Simulation summary

MgO (Fm-3m, no. 225), O knock-on, bonded to 6 Mg, 184-atom cell at 0 K, kicked about 3° off [111], 53° from pointing at a bonded neighbour, on a line that passes 0.2 Å from the Mg atom 3.6 Å ahead, one trajectory after a recoil of 67.5 eV | PBEsol on r2SCAN geometries (remark: not checked against measurements) | trajectory's peak potential energy above that of the defect-free crystal: 45.05 eV
SiC (P63mc), recoiling C atom, 4H polytype, on one of the polytype's inequivalent sites, bonded to 4 Si, 192-atom cell at 0 K, kicked about 3° off [11-20], 36° from pointing at a bonded neighbour, on a line that passes 0.2 Å from the C atom 3.1 Å ahead, one trajectory after a recoil of 20.6 eV | r²SCAN (remark: not checked against measurements) | trajectory's peak potential energy above that of the defect-free crystal: 17.75 eV
Si3N4, Si knock-on, β-Si3N4 structure, bonded to 4 N, 182-atom cell at 0 K, kicked about 3° off [-1010], 55° from pointing at a bonded neighbour, on a line that passes 0.9 Å from the N atom 3.2 Å ahead, one trajectory after a recoil of 74 eV | PBEsol on r2SCAN geometries (remark: not checked against measurements) | trajectory's peak potential energy above that of the defect-free crystal: 50.89 eV
C (Fd-3m, no. 227), C knock-on, bonded to 4 C, 184-atom cell at 0 K, kicked along [-1 -0.48 0.9], 16° from pointing at a bonded neighbour, on a line that passes 0.4 Å from the C atom 1.5 Å ahead, one trajectory after a recoil of 56.3 eV | r2SCAN molecular dynamics | ΔE_pot at 270.8 fs (relative to the pristine crystal): 24.12 eV
GaAs (F-43m, no. 216), As knock-on, bonded to 4 Ga, 144-atom cell at 0 K, kicked about 3° off [100], 52° from pointing at a bonded neighbour, on a line that passes 1.9 Å from the Ga atom 4.3 Å ahead, one trajectory after a recoil of 13.1 eV | PBEsol on r2SCAN geometries (remark: not checked against measurements) | trajectory's peak potential energy above that of the defect-free crystal: 9.83 eV
Si (Fd-3m, no. 227), Si knock-on, bonded to 4 Si, 144-atom cell at 0 K, kicked about 3° off [111], 3° from pointing at a bonded neighbour, on a line that passes 0.1 Å from the Si atom 2.4 Å ahead, one trajectory after a recoil of 13.1 eV | r2SCAN molecular dynamics | ΔE_pot at 3.58 fs (relative to the pristine crystal): 1.06 eV | ΔE_pot at 4.82 fs (relative to the pristine crystal): 2.06 eV | ΔE_pot at 7.51 fs (relative to the pristine crystal): 5.26 eV | ΔE_pot at 11.07 fs (relative to the pristine crystal): 7.93 eV | ΔE_pot at 16.54 fs (relative to the pristine crystal): 4.10 eV | ΔE_pot at 25.19 fs (relative to the pristine crystal): 3.59 eV
SiGe (F-43m), recoiling Si atom, bonded to 4 Ge, 144-atom cell at 0 K, kicked about 3° off [-1-1-1], 68° from pointing at a bonded neighbour, on a line that passes 2.1 Å from the Ge atom 4.1 Å ahead, one trajectory after a recoil of 9.95 eV | r2SCAN molecular dynamics | ΔE_pot at 4.04 fs (relative to the pristine crystal): 0.53 eV | ΔE_pot at 5.44 fs (relative to the pristine crystal): 0.86 eV | ΔE_pot at 8.31 fs (relative to the pristine crystal): 1.55 eV | ΔE_pot at 11.31 fs (relative to the pristine crystal): 2.19 eV | ΔE_pot at 17.65 fs (relative to the pristine crystal): 3.15 eV | ΔE_pot at 24.44 fs (relative to the pristine crystal): 4.04 eV
Al2O3, Al knock-on, corundum structure, bonded to 6 O, 190-atom cell at 0 K, kicked about 3° off [0001], 46° from pointing at a bonded neighbour, on a line that passes 0.1 Å from the Al atom 2.6 Å ahead, one trajectory after a recoil of 27.1 eV | RPBE on r2SCAN geometries (remark: not checked against measurements) | trajectory's peak potential energy above that of the defect-free crystal: 17.02 eV
Si2N2O, recoiling N atom, sinoite structure, axes c < b < a, bonded to 3 Si, 200-atom cell at 0 K, kicked along [0.34 0.45 -1], 51° from pointing at a bonded neighbour, on a line that passes 1.3 Å from the Si atom 1.1 Å ahead, one trajectory after a recoil of 17.2 eV | PBEsol on r2SCAN geometries (remark: not checked against measurements) | trajectory's peak potential energy above that of the defect-free crystal: 13.89 eV
AlN (P63mc), recoiling Al atom, wurtzite structure, bonded to 4 N, 192-atom cell at 0 K, kicked along [-0.51 0.89 -0.38 -1], 42° from pointing at a bonded neighbour, on a line that passes 0.5 Å from the N atom 4.3 Å ahead, one trajectory after a recoil of 51.4 eV | HSE06 on r2SCAN geometries (remark: not checked against measurements) | trajectory's peak potential energy above that of the defect-free crystal: 36.19 eV
HfO2, O knock-on, monoclinic baddeleyite structure, axes a < b < c, β = 99°, bonded to 3 Hf, 192-atom cell at 0 K, kicked about 3° off the line of one of its bonds, away from that neighbour, 33° from pointing at a bonded neighbour, 112° from the c axis, on a line that passes 1.0 Å from the O atom 2.3 Å ahead, one trajectory after a recoil of 29.7 eV | r2SCAN molecular dynamics | ΔE_pot at 28.08 fs (relative to the pristine crystal): 12.77 eV | ΔE_pot at 41.54 fs (relative to the pristine crystal): 18.33 eV | ΔE_pot at 63.54 fs (relative to the pristine crystal): 19.88 eV | ΔE_pot at 93.88 fs (relative to the pristine crystal): 18.93 eV | ΔE_pot at 139.16 fs (relative to the pristine crystal): 17.87 eV | ΔE_pot at 207.87 fs (relative to the pristine crystal): 16.44 eV
SiO2, O knock-on, α-quartz structure, bonded to 2 Si, 180-atom cell at 0 K, kicked along [-0.78 1 -0.22 -0.16], 89° from pointing at a bonded neighbour, on a line that passes 0.8 Å from the O atom 3.5 Å ahead, one trajectory after a recoil of 13.1 eV | RPBE on r2SCAN geometries (remark: not checked against measurements) | trajectory's peak potential energy above that of the defect-free crystal: 10.15 eV